Computed values

| Formula | Symmetry | Case | Method | Volume per atom [Å³ per atom] |
|---|---|---|---|---|
| GePb$_{3}$Sn$_{2}$ | Imm2, orthorhombic | +3% (010) biaxial strain | GGA-PBE | 39.9 |
| O$_{5}$Tl$_{5}$V | C2/m, monoclinic | - | PBE+U | 19.8 |
| CrMnTe2 | Pmma | started as Pmma | GGA-PBEsol | 21.0 |
| Au$_{3}$Cu$_{3}$Sn$_{2}$ | P-6m2, hexagonal | -0.8% (10-10) biaxial strain | GGA-PBEsol | 16.6 |